Zn$_{3}$Mo$_{2}$O$_{9}$ (space group P2$_{1}$/m, No. 11), Ti on the Zn site (Ti$_{Zn}$) (site 2 of 3), 1 of 6 replaced; r2SCAN meta-GGA; net spin moment of the cell: 2 μB; largest spin moment on one atom: 0.644 μB
Ag2Te3 (space group Immm); MS-PBEl; density of states within about 0.2 eV of the Fermi level: 0.274 states/eV per atom
YNbO$_{4}$ (space group P2/c, No. 13); MACE-MPA-0 (machine-learned potential); lowest optical phonon at the zone centre (negative if imaginary): 128.5 cm⁻¹
Hf$_{2}$TaS$_{3}$Se$_{3}$ (space group R3, No. 146), sheet, thickness 1 layer; rVV10; energy of formation: -1.17 eV per atom
TiPdP, (001) film, film thickness ~11 Å, plane indexed on the ordered lattice, Hf replacing the outermost Ti atoms; SOGGA; density of states within about 0.2 eV of the Fermi level: 0.697 states/eV per atom
PdHgRh$_{2}$O$_{6}$ (space group Cmmm, No. 65), Cl on the O site (Cl$_{O}$) (2-fold site), 1 of 18 replaced; r2SCAN+D3(BJ); substitution energy: 1.36 eV
CoAg$_{3}$Cu$_{2}$(11$\bar{2}$0) (space group P3m1, No. 156), 5.4 Å thick; EAM (force field); surface energy: 1.28 J/m²
Ge$_{15}$Si (space group Fmm2, No. 42), Ga on the Ge site (Ga$_{Ge}$) (site 4 of 5), 1 of 30 replaced; DFT-LDA (remark: doubtful: it includes the strain energy of another functional's geometry); substitution energy: 0.11 eV
Na$_{3}$HCl$_{2}$ (space group P$\bar{3}$m1, No. 164); HSE06 hybrid DFT; lattice constant a: 3.845 Å; lattice constant c: 9.410 Å; density: 1.942 g/cm³; mean distance to the nearest neighbour: 2.690 Å; mean distance from Cl to its 6 nearest neighbours: 2.781 Å
Ta$_{2}$MoGe$_{2}$Si$_{4}$(0 0 1) (space group C2, No. 5), 6.6 Å thick; HISS+SOC (remark: doubtful: it includes the strain energy of another functional's geometry); surface energy: 2.33 J/m²
MgYRh$_{2}$SnSi (space group C2/m, No. 12); HSE06 hybrid DFT (remark: doubtful: it includes the strain energy of another functional's geometry); energy of formation: -0.94 eV per atom
Y$_{2}$VIr$_{3}$ (space group R$\bar{3}$m, No. 166); DFT (PBEsol); density of states within about 0.4 eV of the Fermi level: 0.608 states/eV per atom